Simulation summary

Calculations on orthorhombic CoPd5 (131) [Cmmm] (CoPd5 termination above CoPd5) with r2SCAN yield a sphere-integrated magnetic moment of the topmost palladium atoms of 0.29 μB and a sphere-integrated magnetic moment of the topmost cobalt atoms of 2.39 μB.

With r²SCAN+U, we obtain for the (100) surface of LiMnVF6 [P42nm] (ending in 3 F over LiMnV) a sphere-integrated magnetic moment of the topmost manganese atoms of 4.05 μB and a sphere-integrated magnetic moment of the topmost vanadium atoms of 1.48 μB.